Calculated properties

formula; symmetry; method; remark; result
Cs2MgCl4 (110); I4/mmm, no. 139; r²SCAN+rVV10; -; surface formation energy 0.3 J/m2
Ba3Ir4Ge16; I4/mmm, no. 139; r²SCAN+rVV10; -; net spin moment 0.0 μB/atom
KBaZrTaO6; P4/nmm, no. 129; r²SCAN; -; bulk modulus B 179 GPa
LiFe2InGa2O8; P2/m, no. 10; r²SCAN+U; -; volume per atom 11 Å³/atom
monocalcium aluminate; P21/m, no. 11; r²SCAN+U, scaled to measurement; -; E_em(Mn²⁺) from r²SCAN+U 1.81 eV
PbLu15W7TcO48; P1, no. 1; r²SCANh; -; "ρ 9.58 g cm⁻³; energy above the lowest-energy combination of other phases 18 meV/atom"
V4C3N; Pm-3m, no. 221; r²SCAN; -; "ρ 5.93 g cm⁻³; energy above the lowest-energy combination of other phases 93 meV/atom; cohesive energy E_c 6.49 eV per atom; total DOS at the Fermi energy 0.40 per eV per atom"
Na2NiIrO6; R3, no. 146; r²SCAN+U; -; net spin moment 0.0 μB/atom
Rb2PdPt (101); P21/m, no. 11; r²SCAN; -; surface formation energy 0.3 J/m2
Tb2Ge2O7; P41212; HSE; 4f levels left out; calculated band gap 5.8 eV
Au; Pm-3n; the RPA on two polymorphs (on r²SCAN's orbitals); -; energy above the other polymorph in the random phase approximation 118 meV/atom
MgHfAs2 (10-14); R-3m, no. 166; r²SCAN; -; surface formation energy 0.6 J/m2
Ti4Mo3Co (10-11); R-3m, no. 166; r²SCAN; -; surface formation energy 2.5 J/m2
Ge28Sb3 (02-21); R3m, no. 160; RPBE; relaxed again to a volume 9% larger than its try's; DFT-RPBE OH adsorption energy -0.38 eV
V8Ge5C4; P-6m2, no. 187; r²SCAN; -; net spin moment 0.0 μB/atom
In2BP3O12; P63/m, no. 176; evGW0; -; calculated band gap 7.8 eV